First-principles data

With r2SCAN, we obtain for Ti incorporated on the C sublattice (Ti$_{C}$) in 4H-SiC (4H polytype, hexagonal (h) C site, charge +1, 1 unpaired electron, Ti relaxed off the site, like an interstitial beside a vacancy) a displacement of Ti from the lattice site of 1.47 Å.